Formula, Symmetry, Functional, Result
tetragonal YPt3Ge, "P4mm, tetragonal", "the bands' velocities (r²SCAN, with PBEsol's spin-orbit correction)", unscreened plasma frequency ωp from the r²SCAN functional 4.49 eV
HoPt, Pnma, r2SCAN, "unscreened plasma frequency ωp from the r²SCAN functional 4.08 eV; r2SCAN square-wire resistivity ρ (w = 8 nm, T = 300 K) 30.8 μΩ-cm; Ziman resistivity ρe-ph at T = 77 K (r²SCAN) 4.24 μΩ-cm; Drude relaxation time at 300 K (r2SCAN) 14.6 fs; phonon-limited (1/ρ)(dρ/dT) at T = 300 K from r2SCAN 0.343 % per K; maximum-to-minimum directional resistivity ratio from the r²SCAN functional 1.90"
orthorhombic Ca2Zn2Si3, "Cmcm, orthorhombic", r2SCAN, "unscreened plasma frequency ωp from the r²SCAN functional 2.35 eV; r2SCAN square-wire resistivity ρ (w = 8 nm, T = 300 K) 59.0 μΩ-cm; Ziman resistivity ρe-ph at T = 77 K (r²SCAN) 14.57 μΩ-cm; Drude relaxation time at 300 K (r2SCAN) 10.1 fs; phonon-limited (1/ρ)(dρ/dT) at T = 300 K from r2SCAN 0.362 % per K; maximum-to-minimum directional resistivity ratio from the r²SCAN functional 4.42"
Ho2Rh5B4, Fmmm, r2SCAN, "unscreened plasma frequency ωp from the r²SCAN functional 3.07 eV; r2SCAN square-wire resistivity ρ (w = 8 nm, T = 300 K) 57.6 μΩ-cm; resistivity due to phonon scattering at 77 K, calculated with Ziman's formula 7.54 μΩ-cm; Drude relaxation time at 300 K (r2SCAN) 10.0 fs; phonon-limited (1/ρ)(dρ/dT) at T = 300 K from r2SCAN 0.393 % per K; maximum-to-minimum directional resistivity ratio from the r²SCAN functional 1.99"
PtAg2, P-3m1, "the bands' velocities (r²SCAN, with PBEsol's spin-orbit correction)", unscreened plasma frequency ωp from the r²SCAN functional 6.67 eV
monoclinic Li2Cu5Zn5, "C2/m, monoclinic", r2SCAN, "unscreened plasma frequency ωp from the r²SCAN functional 8.06 eV; r2SCAN square-wire resistivity ρ (w = 8 nm, T = 300 K) 13.6 μΩ-cm; Ziman resistivity ρe-ph at T = 77 K (r²SCAN) 1.00 μΩ-cm; Drude relaxation time at 300 K (r2SCAN) 13.1 fs; phonon-limited (1/ρ)(dρ/dT) at T = 300 K from r2SCAN 0.361 % per K; electrical resistivity anisotropy ratio (max/min) 1.27"
hexagonal BaSn2, "P6_3/mmc, hexagonal", r2SCAN, "unscreened plasma frequency ωp from the r²SCAN functional 3.45 eV; r2SCAN square-wire resistivity ρ (w = 8 nm, T = 300 K) 77.7 μΩ-cm; resistivity due to phonon scattering at 77 K, calculated with Ziman's formula 12.21 μΩ-cm; Drude relaxation time at 300 K (r2SCAN) 7.5 fs; phonon-limited (1/ρ)(dρ/dT) at T = 300 K from r2SCAN 0.340 % per K; maximum-to-minimum directional resistivity ratio from the r²SCAN functional 1.16"
tetragonal PtPb2, "I4/mcm, tetragonal", "the bands' velocities (r²SCAN, with PBEsol's spin-orbit correction)", unscreened plasma frequency ωp from the r²SCAN functional 4.51 eV